AlNbO₄ [No. 216] was studied in HSE06 hybrid DFT, where its theoretical bandgap equals 6.60 eV. PbZnTe₂ [No. 156] was studied in HSE06 hybrid DFT, where its theoretical bandgap equals 0.75 eV. BaLiP [P63/mmc] was studied in TASK, where its theoretical bandgap equals 2.01 eV. Within DD-RSH-CAM+SOC, In₂Al₂PSb₂As [No. 5] is found to have a theoretical bandgap of 1.37 eV.